Calculated properties

Crystal  System  Method  Remark  ΔBE(Hf 4f7/2) vs. the substrate peak [eV]
a-HfO$_2$ (6.7 F/nm²)  surface Hf atom (bonded to 7 O, and to F of the adsorbate; 4.5 Å below the adsorbate-free surface's top heavy atom) beside reacted ClF3 (split into ClF2 (on Hf) and F (on Hf)), at a coverage of 0.84/nm²  HSE06 ΔSCF on r²SCAN+rVV10 geometries  its lab check passed, but had no case like this; one small patch, and a learned potential made the glass; the surface is metastable, as it has a lower form; other products may be lower; less sure for a transition metal in a compound  0.15